Simulation summary

orthorhombic strontium zirconium selenide (SrZrSe3) (Pnma) (+1% uniaxial strain parallel to [001]) was studied in DFT (r2SCAN), where its volume equals 26.4 Å³ per atom.
rhombohedral MgZr2Pt4Zn intermetallic (R3m) (R3m ordered phase, 25% dissimilar pairs) was studied in r2SCAN+SOC, where its density of states within about 0.4 eV of the Fermi level equals 0.470 states/eV per atom.
Within SCAN, tetragonal Al4PBiSb2 (I-42m) is found to have a mean electron effective mass of 0.28 electron masses.
Within DFT-PBEsol, trigonal Ni2Au3CuSn6 intermetallic (P-31m) is found to have a computed band gap of 0.00 eV.
B2 CoSi (+1% strain along the [111] axis, no transverse cell relaxation) was studied in DFT-PBEsol, where its net magnetic moment equals 0.24 μB per atom.
tetragonal Fe3Pt2 intermetallic (I4/mmm) (in the unit cell of Fe3Co2) was studied in DFT-PBEsol, where its density of states within about 0.2 eV of the Fermi level equals 1.066 states/eV per atom, its spin polarisation near the Fermi level equals 3.30 %, its largest spin moment on one atom equals 2.015 μB, its magnetocrystalline anisotropy (positive for an easy axis) equals -0.884 meV/atom, its magnetocrystalline anisotropy per volume (positive for an easy axis) equals -12.94 MJ/m³ and its orbital moment of the most magnetic element equals 0.020 μB.
Within revM06, monoclinic C10H10I2N2Pd (C2/m) is found to have a computed band gap of 4.65 eV.
C4H20Cl6Ir2O6 (P-1) (+1.6% biaxial strain in the (001) plane) was studied in HSE06+D3(BJ) (remark: doubtful), where its mean electron effective mass equals 3.78 electron masses.